HSE12+SOC gives tetragonal GaNi2Ti (space group No. 123) a density of states within about 0.2 eV of the Fermi energy of 0.414 states/eV per atom and a mean magnitude of the group velocity on the Fermi surface of 4.099 10⁵ m/s.
GGA-PBEsol predicts that a 2D form of NiO2 (nickel dioxide) has a VBM depth below vacuum of 8.05 eV.
MACE-MPA-0 (machine-learned potential) gives tetragonal Ag2LaZn2 (space group No. 139) a volume per atom of 21.3 A^3/atom.
HSE gives the (11-20) surface of Sr6Pt2Au (space group P-31m) (3.7 Å film) a computed E_g of 0.00 eV.
r²SCAN predicts that a (100)-oriented surface of tetragonal N3V4 (space group No. 139) (6.1 Å thin film) has a mean nearest-neighbour distance of 1.937 Å, a vertical distance between the film's topmost and bottommost nuclei of 4.345 Å and a minimum interatomic distance of 1.886 Å.
WC predicts that the Li_i (q = 0) defect in trigonal Ba3Mn2O9W (space group No. 164) (30-atom supercell) (remark: doubtful: the moment doesn't fit the electron count, so bands are partly filled on this k-mesh) has a total magnetic moment per cell of 16.52 μB and a largest local spin magnetic moment μ_spin of 3.737 μB.
r²SCAN gives a (001)-oriented surface of orthorhombic AlIn6Mg5 (space group No. 71) (20.4 Å thin film) a density of states within about 0.2 eV of the Fermi energy of 0.389 states/eV per atom.
r²SCAN+SOC gives a (100)-oriented surface of tetragonal AuCuPtTi (space group No. 119) (7.8 Å thin film) (remark: doubtful: it includes the strain energy of another functional's geometry) a specific surface energy of 1.94 J/m².
rVV10 gives orthorhombic HfS4Sn (space group No. 26) a B_0 of 37 GPa.
r²SCAN predicts that orthorhombic Au4InSbSn2 (space group No. 25) (remark: doubtful: the k-mesh, or the interpolation on it, may be too coarse) has a length of lattice vector a of 3.997 Å, a lattice parameter b of 4.063 Å and a lattice parameter c of 10.84 Å.
MACE-MPA-0 (machine-learned potential) gives the Cu_Mn defect (site 2 of 4) in trigonal Mn8Nb3W (space group No. 156) (1 of 24 replaced) (remark: doubtful: the cells may differ in a second way, such as a distortion that only some of them made, so their differences needn't come from the stated change) an energy of substitution of 0.92 eV.
PBEsol+U predicts that hexagonal BaNi2O6Sr (space group No. 187) (remark: doubtful: the cell and its end members may not have kept one structure) has a formation energy referenced to the P63/mmc phases of BaNiO3 and SrNiO3 of 10.60 meV atom⁻¹.
r²SCAN+SOC predicts that Pb substituting for Ga in Mg14InGa (space group P4/mmm) (1 in 4) (remark: doubtful: it includes the strain energy of another functional's geometry) has an energy of substitution of -0.06 eV.
PBEsol+DMFT gives hcp iron (space group No. 194) a long-time d-shell moment in the paramagnet (maximum over sites) of 0.310 μB and a largest equal-time local magnetic moment of any d shell of 1.850 μB.
GGA-PBEsol predicts that the V_Cu (q = 0) defect in tetragonal Cu2O4Sc (space group No. 88) (28-atom supercell) has a density of states within about 0.4 eV of the Fermi energy of 0.290 states/eV per atom, a total magnetic moment per cell of 0.000 μB and a largest local spin magnetic moment μ_spin of 0.000 μB.
MS1 predicts that the V_Pt (q = 0) defect (6-fold site) in hexagonal BPt4Sr (space group No. 191) (relative to the pure elements, supercell of 36 atoms) (remark: doubtful: it includes the strain energy of another functional's geometry) has a formation enthalpy of 0.68 eV.